Computed values

Compound & Case & Method & Remark & ΔΔE_TS (covered − clean, each vs. gas phase) [eV] \\
\hline
NH3* → NH2* + H* on Ru(10-15) precovered with 2.2 tmm nm⁻² & 1.35 nm² cell, tmm: trimethylenemethane & r2SCAN+rVV10//rev-vdW-DF2 & the same calculation in rev-vdW-DF2 missed its lab check on clean surfaces' barriers; the layer has a lower arrangement that the search missed; counts from the reactant's rearranged layer; the top may be too high, as its layer is in a higher form than the reactant's; the search may have missed a lower arrangement of the layer & 0.41 \\